Computed values

Q: What does RPBE on rescaled r2SCAN geometries give for interstitial Ar diffusion in SiTi (space group #62) (remark: not checked against measurements; the small cell strains the interstitial, raising its energy; the small cell strains the saddle, raising its energy; one hop wasn't confirmed by a DFT saddle, so a barrier may be higher)?
A: The migration energy E_m along [010] excluding zero-point energy is 1.30 eV and the ZPE-corrected migration barrier in the [010] direction (ZPE from r2SCAN) is 1.29 eV.